When *AlBrI3 → *AlBrI2 + *I on Al3Ti(110) (Al-terminated) is calculated with harmonic transition-state theory on r2SCAN+rVV10//rev-vdW-DF2 (remark: the same calculation in rev-vdW-DF2 missed its lab check on barriers), the log10 of the forward rate constant in s⁻¹ (200 °C) is 4.0, the log10 of the forward rate constant in s⁻¹ (300 °C) is 5.5, the log10 of the forward rate constant in s⁻¹ (400 °C) is 6.6 and the log10 of the backward rate constant in s⁻¹ (300 °C, per site at unit coverages) is -3.9.
We ran harmonic transition-state theory on optB88-vdW//rev-vdW-DF2 on the reaction CH2CHCHCH2O* → CH2CHCHCH2* + O* on Ru(10-11) (remark: the same calculation in rev-vdW-DF2 missed its lab check on barriers) and found that its log10 of the forward rate constant in s⁻¹ (200 °C) is 6.2, its log10 of the forward rate constant in s⁻¹ (300 °C) is 7.6, its log10 of the forward rate constant in s⁻¹ (400 °C) is 8.6 and its log10 of the backward rate constant in s⁻¹ (300 °C, per site at unit coverages) is -0.2.
When SiHCl(a) → SiCl(a) + H(a) on the Mo(110) facet is calculated with harmonic transition-state theory on optB88-vdW//rev-vdW-DF2 (remark: the same calculation in rev-vdW-DF2 missed its lab check on barriers), the log10 of the forward rate constant in s⁻¹ (200 °C) is 11.9, the log10 of the forward rate constant in s⁻¹ (300 °C) is 12.1, the log10 of the forward rate constant in s⁻¹ (400 °C) is 12.2 and the log10 of the backward rate constant in s⁻¹ (300 °C, per site at unit coverages) is 8.2.
When the reaction Ta(NH)F4* → TaNF4* + H* on N-terminated ε-TaN(10-11) is calculated with harmonic transition-state theory on r2SCAN+rVV10//rev-vdW-DF2 (remark: the same calculation in rev-vdW-DF2 missed its lab check on barriers), the log10 of the forward rate constant in s⁻¹ (200 °C) is 4.8, the log10 of the forward rate constant in s⁻¹ (300 °C) is 6.4, the log10 of the forward rate constant in s⁻¹ (400 °C) is 7.5 and the log10 of the backward rate constant in s⁻¹ (300 °C, per site at unit coverages) is -2.8.
We ran harmonic transition-state theory on rev-vdW-DF2 on the surface reaction AlH2(CH3)_ads → AlH2_ads + CH3_ads on Al3Ta(110), Al termination (remark: this method missed its lab check on barriers) and found that its log10 of the forward rate constant in s⁻¹ (200 °C) is 4.1, its log10 of the forward rate constant in s⁻¹ (300 °C) is 5.6, its log10 of the forward rate constant in s⁻¹ (400 °C) is 6.8, its log10 of the backward rate constant in s⁻¹ (300 °C, per site at unit coverages) is 11.3 and its log10 of the reaction probability per collision from the gas (300 °C) is 0.0.
When the elementary step *SiCl2N(C(CH3)(NCH(CH3)2))(CH(CH3)2) → *iPr-amd + *SiCl2 on CoSi(100) (Co/Si-terminated) (iPr-amd: N,N'-diisopropylacetamidinate) is calculated with harmonic transition-state theory on RPBE//rev-vdW-DF2, the log10 of the forward rate constant in s⁻¹ (200 °C) is 12.2, the log10 of the forward rate constant in s⁻¹ (300 °C) is 12.4, the log10 of the forward rate constant in s⁻¹ (400 °C) is 12.5 and the log10 of the backward rate constant in s⁻¹ (300 °C, per site at unit coverages) is 7.1.
We ran harmonic transition-state theory on RPBE//rev-vdW-DF2 on the reaction N2H4* → NH2NH* + H* on Rh(211) precovered with 9.4 NH per nm² (1.07 nm² cell) (remark: the surface itself rearranges) and found that its log10 of the forward rate constant in s⁻¹ (200 °C) is 0.9, its log10 of the forward rate constant in s⁻¹ (300 °C) is 2.8, its log10 of the forward rate constant in s⁻¹ (400 °C) is 4.2, its log10 of the backward rate constant in s⁻¹ (300 °C, per site at unit coverages) is 3.3 and its log10 of the reaction probability per collision from the gas (300 °C, if the layer doesn't block it) is -13.8.
When the reaction of adsorbed MoO(OH) with adsorbed H to form adsorbed MoO and adsorbed H2O on the Si-terminated (112) surface of MoSi2 in the tetragonal structure is calculated with harmonic transition-state theory on rev-vdW-DF2 (remark: this method missed its lab check on barriers; the saddle is only one stage's, and another may be higher; DFT didn't follow the whole path), the log10 of the forward rate constant in s⁻¹ (200 °C, per site at unit coverages) is -3.0, the log10 of the forward rate constant in s⁻¹ (300 °C, per site at unit coverages) is -0.3, the log10 of the forward rate constant in s⁻¹ (400 °C, per site at unit coverages) is 1.6 and the log10 of the backward rate constant in s⁻¹ (300 °C, per site at unit coverages) is 10.0.
We ran harmonic transition-state theory on r2SCAN+rVV10//rev-vdW-DF2 on CH3NH(a) → CH3N(a) + H(a) on the W(110) facet (remark: the same calculation in rev-vdW-DF2 missed its lab check on barriers) and found that its log10 of the forward rate constant in s⁻¹ (200 °C) is 11.1, its log10 of the forward rate constant in s⁻¹ (300 °C) is 11.5, its log10 of the forward rate constant in s⁻¹ (400 °C) is 11.8 and its log10 of the backward rate constant in s⁻¹ (300 °C, per site at unit coverages) is -1.0.
When the reaction AlF2I* → AlFI* + F* on Al/Rh-terminated RhAl(110) is calculated with harmonic transition-state theory on optB88-vdW//rev-vdW-DF2 (remark: the same calculation in rev-vdW-DF2 missed its lab check on barriers; a pose with a barely broken bond is lower), the log10 of the forward rate constant in s⁻¹ (200 °C) is 6.9, the log10 of the forward rate constant in s⁻¹ (300 °C) is 8.0, the log10 of the forward rate constant in s⁻¹ (400 °C) is 8.8 and the log10 of the backward rate constant in s⁻¹ (300 °C, per site at unit coverages) is 10.2.
We ran harmonic transition-state theory on RPBE//rev-vdW-DF2 on the surface reaction Pt(CH3)2(ads) + H(ads) → Pt(CH3)(ads) + CH4(ads) on Si-terminated PtSi(011) (lattice parameters b < a < c) (remark: a pose with a barely broken bond is lower; a much lower path may exist) and found that its log10 of the forward rate constant in s⁻¹ (200 °C, per site at unit coverages) is -1.1, its log10 of the forward rate constant in s⁻¹ (300 °C, per site at unit coverages) is 1.4 and its log10 of the forward rate constant in s⁻¹ (400 °C, per site at unit coverages) is 3.1.
We ran harmonic transition-state theory on r2SCAN+rVV10//rev-vdW-DF2 on the elementary step N2_ads → 2 N_ads at the Si-terminated NbSi2(10-12) surface (remark: the same calculation in rev-vdW-DF2 missed its lab check on barriers) and found that its log10 of the forward rate constant in s⁻¹ (200 °C) is 4.9, its log10 of the forward rate constant in s⁻¹ (300 °C) is 6.0, its log10 of the forward rate constant in s⁻¹ (400 °C) is 6.8 and its log10 of the reaction probability per collision from the gas (300 °C) is -5.8.